DFT-PBEsol gives Ta₂WZrC₄ in #65 (on the lattice of Ta2WTiC4) a density of states N(E) averaged over approximately EF ± 0.2 eV of 0.282 states/eV per atom.

rVV10 gives WOBr₂I₂ in #12 a density of states N(E) averaged over approximately EF ± 0.2 eV of 0.140 states/eV per atom, a Voigt–Reuss–Hill shear modulus of 17.60 GPa, an E_VRH of 44.50 GPa and a Poisson's ratio (Voigt–Reuss–Hill average) of 0.264.

hybrid DFT (HSE06) gives NbMo₃C₂N₂ in #164 a density of states N(E) averaged over approximately EF ± 0.2 eV of 0.193 states/eV per atom.

WC gives Lu₂ZrInO in #123 a density of states N(E) averaged over approximately EF ± 0.2 eV of 0.648 states/eV per atom.

hybrid DFT (HSE06) gives Ca₃AuAl₃Ge₂ in #189 a density of states N(E) averaged over approximately EF ± 0.2 eV of 0.114 states/eV per atom.

DFT (LDA) predicts that Ga₂C in #164 (on the lattice of Al2C) has a density of states N(E) averaged over approximately EF ± 0.2 eV of 0.250 states/eV per atom and an average band velocity magnitude at EF of 7.080 10⁵ m/s.

rSCAN predicts that CaPtAs in #187 (on the lattice of LaPtAs) has a density of states N(E) averaged over approximately EF ± 0.2 eV of 0.452 states/eV per atom and an average band velocity magnitude at EF of 6.267 10⁵ m/s.

DFT-PBEsol gives Hf2Ge in I4/mcm (-3% biaxial strain in the (001) plane, other dimensions held) a density of states N(E) averaged over approximately EF ± 0.2 eV of 0.441 states/eV per atom, a strain energy of 39.31 meV per atom and an average in-plane stress (tensile positive) of -11.82 GPa.

EV93 predicts that MgCdMo₂N₄ in #164 has a density of states N(E) averaged over approximately EF ± 0.2 eV of 0.066 states/eV per atom.

AM05 gives RbLiHgF₆ in #149 a density of states N(E) averaged over approximately EF ± 0.2 eV of 1.115 states/eV per atom.

hybrid DFT (HSE06) gives RhPt₃ in #221 a density of states N(E) averaged over approximately EF ± 0.2 eV of 1.308 states/eV per atom.

hybrid DFT (HSE06) predicts that B2 nickel monoaluminide (+4.5% shear strain between [110] and [001]) has a density of states N(E) averaged over approximately EF ± 0.2 eV of 0.299 states/eV per atom, an average band velocity magnitude at EF of 9.687 10⁵ m/s, a strain energy of 9.117 meV per atom and a shear stress τ of 5.533 GPa.

r²SCAN+rVV10 predicts that α′-Ag3In in Pm-3m (+3.6% shear strain between [110] and [001]) has a density of states N(E) averaged over approximately EF ± 0.2 eV of 0.284 states/eV per atom, an average band velocity magnitude at EF of 12.75 10⁵ m/s and a shear stress τ of 1.155 GPa.

DFT (r2SCAN) predicts that Rb₂PdF₅ in #123 (at 5 GPa) has a density of states N(E) averaged over approximately EF ± 0.2 eV of 0.064 states/eV per atom.

HSE03+SOC predicts that PtAlSi in #129 (on the lattice of PtGaSi) has a density of states N(E) averaged over approximately EF ± 0.2 eV of 0.272 states/eV per atom.

r²SCAN+rVV10 gives Ba2Pt2Zn in R-3m (on the lattice of Ba2Rh2Zn) a density of states N(E) averaged over approximately EF ± 0.2 eV of 0.505 states/eV per atom.

rev-vdW-DF2 gives Mo₆RhNi in #200 a density of states N(E) averaged over approximately EF ± 0.2 eV of 1.230 states/eV per atom.

DFT (r2SCAN) predicts that BaMg₂AgGe in #107 has a density of states N(E) averaged over approximately EF ± 0.2 eV of 0.418 states/eV per atom, a Drude ħω_p (rms average over x, y and z) of 3.917 eV, an ab-plane unscreened plasma frequency of 3.715 eV, a Drude ħω_p (c-axis component) of 4.291 eV, an orientationally averaged ρλ figure of merit of 20.03 10⁻¹⁶ Ω m² and a basal-plane ρλ of 20.19 10⁻¹⁶ Ω m².

LDA (VWN) predicts that MoMn2Al in Fm-3m (-4.5% biaxial strain in the (001) plane, other dimensions held) has a density of states N(E) averaged over approximately EF ± 0.2 eV of 0.900 states/eV per atom, an average band velocity magnitude at EF of 2.223 10⁵ m/s, a spin polarization ratio near the Fermi energy of -61.91 % and a largest local magnetic moment (spin contribution) of 0.604 Bohr magnetons.

BEEF-vdW gives Sc₂TeS in #160 (-2% biaxial strain in the (11-20) plane) (remark: doubtful: the average over energy may be far from the value at the Fermi level itself, and can even change the other way) a density of states N(E) averaged over approximately EF ± 0.2 eV of 0.222 states/eV per atom.

optB86b-vdW gives ScGe₂ (scandium digermanide) in #63 a density of states N(E) averaged over approximately EF ± 0.2 eV of 0.416 states/eV per atom.

DFT (r2SCAN) gives Ti₃Au₂Ga in #123 a density of states N(E) averaged over approximately EF ± 0.2 eV of 1.001 states/eV per atom, a Drude ħω_p (rms average over x, y and z) of 5.054 eV, an ab-plane unscreened plasma frequency of 5.772 eV, an orientationally averaged ρλ figure of merit of 8.216 10⁻¹⁶ Ω m², a basal-plane ρλ of 6.220 10⁻¹⁶ Ω m² and a c-axis resistivity scaling figure of merit (ρ0λ) of 22.95 10⁻¹⁶ Ω m².

HISS gives δ-tungsten mononitride in #187 (+0.75% shear strain between [0001] and [1-100]) a density of states N(E) averaged over approximately EF ± 0.2 eV of 0.418 states/eV per atom, an average band velocity magnitude at EF of 8.588 10⁵ m/s, a strain energy of 0.263 meV per atom and a shear stress τ of 1.100 GPa.

BEEF-vdW predicts that HfTiSe₂Te₂ in #6 has a density of states N(E) averaged over approximately EF ± 0.2 eV of 0.325 states/eV per atom.

LDA (VWN) predicts that Ga₂Zn in #12 has a density of states N(E) averaged over approximately EF ± 0.2 eV of 0.354 states/eV per atom.

DFT (LDA) gives TaNbMo₂C₂ in #156 a density of states N(E) averaged over approximately EF ± 0.2 eV of 0.366 states/eV per atom.

hybrid DFT (HSE06) gives CaCdAl₄ in #216 a density of states N(E) averaged over approximately EF ± 0.2 eV of 0.472 states/eV per atom.

DFT-PBEsol gives NiPtAl₂ in #123 a density of states N(E) averaged over approximately EF ± 0.2 eV of 0.419 states/eV per atom and an average band velocity magnitude at EF of 6.543 10⁵ m/s.

r²SCAN+rVV10 gives InB₃P₄ in #8 a density of states N(E) averaged over approximately EF ± 0.2 eV of 0.036 states/eV per atom.

BLYP predicts that Fe₂Co₃Pd in #99 has a density of states N(E) averaged over approximately EF ± 0.2 eV of 1.130 states/eV per atom, a spin polarization ratio near the Fermi energy of -76.49 % and a largest local magnetic moment (spin contribution) of 2.783 Bohr magnetons.

DFT (r2SCAN) gives CaMgGe₂Al in #119 a density of states N(E) averaged over approximately EF ± 0.2 eV of 0.310 states/eV per atom, a Drude ħω_p (rms average over x, y and z) of 4.725 eV, an ab-plane unscreened plasma frequency of 3.308 eV, a Drude ħω_p (c-axis component) of 6.716 eV, an orientationally averaged ρλ figure of merit of 17.81 10⁻¹⁶ Ω m² and a basal-plane ρλ of 34.53 10⁻¹⁶ Ω m².

DFT (LDA) gives Au₄Ag₃ in #139 a density of states N(E) averaged over approximately EF ± 0.2 eV of 0.309 states/eV per atom.